{"compound": "CuZnP2O7", "space_group": "C2/m", "method": "r2SCAN meta-GGA", "remark": "not the ground state", "net magnetic moment μ [μB per atom]": 0.09}